Task: estimate the PET-MAD-S 1.6 (machine-learned potential) result for Ga₅NP₄ (Imm2, no. 44).
Answer: formation energy -0.44 eV atom⁻¹

Task: estimate the DFT-PBEsol result for SrTiPt₂Al (I4̄m2, no. 119).
Answer: elastic stiffness c33 165.5 GPa, elastic stiffness c44 36.07 GPa, direction-averaged Drude plasma frequency 2.926 eV, ab-plane unscreened plasma frequency 3.233 eV, c-axis Drude plasma frequency 2.186 eV and orientationally averaged ρλ figure of merit 15.04 10⁻¹⁶ Ω m²

Task: estimate the PET-OMat-S (machine-learned potential) result for SrPt2B2C (I4/mmm).
Answer: formation energy -0.52 eV atom⁻¹

Task: estimate the DFT-r2SCAN result for Cu2MgSiSeSTe2 (Cm) (remark: doubtful).
Answer: orientationally averaged effective hole mass (harmonic average) 0.418 m_e

Task: estimate the RPA@r2SCAN result for TeAsI (P3m1).
Answer: formation energy -0.18 eV atom⁻¹

Task: estimate the PET-MAD-S 1.6 (machine-learned potential) result for KCsLi2S2 (P4mm).
Answer: wavenumber of the lowest-lying optical phonon at the Brillouin zone centre (negative if imaginary) 76.16 1/cm, κl,avg (300 K) 1.834 W/mK, lattice thermal conductivity perpendicular to the c axis at 300 K 2.323 W/mK, lattice thermal conductivity κL along c at 300 K 0.857 W/mK and κl,avg (300 K, no isotope scattering) 1.843 W/mK

Q: What does DFT-PBEsol give for ordered Mg₀.₄Cd₀.₂Hg₀.₂Zn₀.₂Te (Cm, no. 8) (remark: doubtful)?
A: The static k value is 11.6.

Task: estimate the G0W0+BSE result for CdPbF₆ (R3̄, no. 148).
Answer: exciton binding energy (lowest direct state) 1.371 eV, photon energy of the first optically allowed exciton resonance 4.943 eV and RI at 589 nm (incl. excitons) 1.571

Task: estimate the DFT-PBEsol result for Ca₂MgNAs (P4/mmm, no. 123).
Answer: volume 18.8 Å³ per atom

Task: estimate the r2SCAN+D3(BJ) result for Lu₂Hf₂O₅Se₂ (I4/mmm, no. 139).
Answer: calculated Eg^dir 2.554 eV

Q: What does DFT (LDA) give for SnGeS4 (I-4) (remark: doubtful: it relaxed to a cell whose proportions differ from the given one's by over 8%)?
A: The formation energy referenced to the I4̄2d phases of GeS₂ and SnS₂ is -3.756 meV atom⁻¹.

Task: estimate the DFT-PBEsol result for BaCaTiSnO₆ (F4̄3m, no. 216).
Answer: calculated band gap 3.18 eV

Task: estimate the DFT-HSE06 result for zinc-blende beryllium oxide.
Answer: calculated band gap 8.67 eV
In experiments on BeO (P63mc), the band gap is 10.59 eV (ground-state structure, not zinc-blende).

Q: What does r2SCAN+SOC give for SrAu₂Al (R3̄m, no. 166) (in the unit cell of SrPt₂Al)?
A: The near-Fermi-level density of states (DOS, window half-width ≈ 0.2 eV) is 0.409 states/eV per atom and the average vF is 7.206 10⁵ m/s.

Task: estimate the r2SCAN+rVV10 result for TaNiSi (F4̄3m, no. 216) (-2% (001) biaxial strain).
Answer: near-Fermi-level density of states (DOS, window half-width ≈ 0.2 eV) 0.670 states/eV per atom, average vF 4.084 10⁵ m/s, direction-averaged Drude plasma frequency 4.813 eV, ab-plane unscreened plasma frequency 4.937 eV, c-axis Drude plasma frequency 4.556 eV and orientationally averaged ρλ figure of merit 9.397 10⁻¹⁶ Ω m²

Q: What does MGGAC give for gadolinium vanadate (P4/nbm, no. 125) (-1% [110] uniaxial strain)?
A: The net magnetization is 1.17 μ_B/atom.

Task: estimate the DFT-r2SCAN result for Ti₄Ni₄In₂BiSb (I4̄, no. 82) (-0.5% (001) biaxial strain).
Answer: elastic strain energy 0.697 meV atom⁻¹ and mean in-plane normal stress in the tension-positive convention -1.290 GPa

Task: estimate the DFT-PBEsol result for Hg₃STeSe (Cc, no. 9).
Answer: formation energy -0.18 eV atom⁻¹

Task: estimate the TASK result for Ca₂SCl₂ (P3̄m1, no. 164).
Answer: average electron effective mass 0.75 m_e

Task: estimate the DFT-PBEsol result for BeZn₃S₂Se₂ (Pm, no. 6).
Answer: formation energy -0.75 eV atom⁻¹

Task: estimate the DFT-PBEsol result for SrCuIn (C2/m, no. 12).
Answer: longitudinal wave velocity of the polycrystalline aggregate 3.139 km/s, speed of sound (shear waves, polycrystal) 1.626 km/s and Debye temperature ΘD from the average sound velocity 186.7 K

Q: What does PET-OMAD-S (machine-learned potential) give for CaYGe2 (Amm2)?
A: The formation energy is -0.81 eV atom⁻¹.

Task: estimate the DFT-HSE06 result for Ba4SrAu2S7O (Cm) (+3% biaxial strain in the (100) plane, other dimensions held).
Answer: wavenumber of the lowest-lying optical phonon at the Brillouin zone centre (negative if imaginary) 39.23 1/cm

Task: estimate the PET-OMat-S (machine-learned potential) result for RhPd (R3̄m, no. 166).
Answer: volume 14.6 Å³ per atom

Task: estimate the AM05 result for Mn2SnS4 (Cmmm) (+0.75% shear strain between [010] and [100]).
Answer: calculated band gap 0.16 eV

Task: estimate the DFT-r2SCAN result for Pd₂Ni (I4/mmm, no. 139) (+3% [001] uniaxial strain).
Answer: near-Fermi-level density of states (DOS, window half-width ≈ 0.2 eV) 0.935 states/eV per atom, average vF 3.936 10⁵ m/s, electron spin polarization in an energy window around EF -69.15 %, maximum spin magnetic moment on a single atom 1.057 Bohr magnetons, elastic strain energy 4.332 meV atom⁻¹ and σ (uniaxial, tension positive) 3.086 GPa

Q: What does DFT-r2SCAN give for In₂Ga₂N₃Sb (Amm2, no. 38)?
A: The calculated density is 6.329 g/cm3, the average nearest-neighbour interatomic distance is 2.115 Å, the a-axis length is 3.342 Å, the b is 7.730 Å, the lattice parameter c is 10.82 Å and the mean N-site bond distance (CN = 4) is 2.159 Å.

Q: What does DFT-r2SCAN give for Ba₂Zn₄Bi₃P (C222, no. 21) (-1.5% (001) biaxial strain)?
A: The mean in-plane normal stress in the tension-positive convention is -1.751 GPa.

Q: What does HSE03 give for MnFe₂Ni (R3̄m, no. 166)?
A: The calculated band gap is 0.00 eV.

Q: What does MVS give for rock-salt BaO (Fm-3m) (at 1 GPa)?
A: The calculated Eg^dir is 2.455 eV.
In the lab, BaO (NaCl type, Fm-3m) at ambient pressure shows a smallest direct gap of 3.98 eV (single crystal, 2 K, direct gap at X point).

Task: estimate the MACE-MPA-0 (machine-learned potential) result for zinc tin phosphide (P4̄m2, no. 115) (-1% (001) biaxial strain).
Answer: volume 23.1 Å³ per atom

Task: estimate the DFT-HSE06 result for SiPdGe (P6̄2m, no. 189) (remark: doubtful: it includes the strain energy of another functional's geometry).
Answer: formation energy 0.01 eV atom⁻¹